Computed values

[DFT-PBEsol] HgInAlTe4 in I-4, neutral Te-on-In antisite, 35-atom cell: calculated widest gap near the Fermi level = 0.518 eV, calculated gap between filled and empty levels = 0.000 eV
[DFT (r2SCAN)] delta-MoN in P63mc, Se substituting for N (site 2 of 2), 12.5% Se: density of states within about 0.4 eV of the Fermi level = 0.408 states/eV per atom
[rVV10] MoSSe in P3m1, freestanding sheet, 5-layer-thick film: cleavage energy = 0.5 J/m²
[DFT-PBEsol] Li2Ga2S3O in Pc (remark: doubtful): hole mass (harmonic mean over directions) = 1.701 m_e
[DFT-PBEsol] Na2TaNbO6 in R-3, neutral sodium-on-niobium antisite defect, 40-atom simulation cell: mean outward shift of the defect site's first shell of neighbours = 0.148 Å, largest shift of a host atom = 0.359 Å
[DFT-PBEsol] Mo2NiB2 in Immm: density of states within about 0.2 eV of the Fermi level = 0.364 states/eV per atom
[DFT-PBE] AlCo in P-6m2, (11-20)-oriented surface, slab thickness = 5.4 Å: density of states within about 0.2 eV of the Fermi level = 0.942 states/eV per atom, spin polarisation near the Fermi level = -37.85 %, largest spin moment on one atom = 1.115 μB
[DFT-PBEsol] AuCuSn2 in Pnnm, (010) surface, 14.6 Å film: mean distance to the nearest neighbour = 2.659 Å, distance between the film's outermost nuclei = 12.93 Å, shortest distance between two atoms = 2.600 Å
[PET-OMat-S (machine-learned potential)] Fe3CoNi4 in Pm: volume = 11 Å³ per atom
[DFT-PBE] cubic SrF2 in Fm-3m, (111) surface, 16.9 Å film: electron affinity = 1.3 eV
[DFT-PBE] Ta8Si7C in Fm-3m: calculated band gap = 0.0 eV
[PBE+D3(BJ)] Ti4S4TeSe3 in P3m1: calculated band gap = 0.0 eV
[hybrid DFT (HSE06)] ordered GeSe0.75S0.25, freestanding sheet: ionization energy = 4.9 eV
[DFT-PBE] CdI2-type SnSe2, freestanding sheet, number of layers: 1: ionization energy = 5.8 eV
[DFT-PBEsol] TiNiGe2 in Pmn21, (010)-oriented surface, slab thickness = 11.5 Å: surface energy = 1.3 J/m²
[PET-OMat-S (machine-learned potential)] YPbPS in P4/mmm: volume = 25 Å³ per atom
[PBEsol+D3] Hg2Zn3S4Se in R3m, (11-20) surface, 5.9 Å film (remark: doubtful: it includes the strain energy of another functional's geometry): surface energy = 0.6 J/m²
[DFT (LDA)] Ti3Co3GeSi2 in P31m, neutral germanium-on-silicon antisite defect, 27-atom supercell, referenced to the pure elements (remark: doubtful: it includes the strain energy of another functional's geometry): formation energy = 0.4 eV
[DFT (r2SCAN)] PtCuO2 in Pmna, (110)-oriented surface, slab thickness = 4.9 Å (remark: doubtful: it includes the strain energy of another functional's geometry): surface energy = 1.4 J/m²
[HSE06@PBE] GeSi3 in R3m, (11-20) surface, 7.8 Å film, hydrogen-capped: calculated smallest direct gap = 1.826 eV
[r2SCAN+SOC] tetragonal WSi2 in I4/mmm, (001)-oriented surface, slab thickness = 15.6 Å: density of states within about 0.2 eV of the Fermi level = 0.270 states/eV per atom
[DFT-PBE] SrCaVTaO6 in Pmmm: formation energy = -2.8 eV per atom
[DFT-PBEsol] ordered KBr0.5Cl0.5 in P4/mmm, neutral bromine monovacancy, 32-atom supercell, referenced to the pure elements: formation energy = 4.2 eV
[DFT-PBE] Sr2Pt2Cd in Immm, (100)-oriented surface, slab thickness = 9.1 Å: surface energy = 0.7 J/m²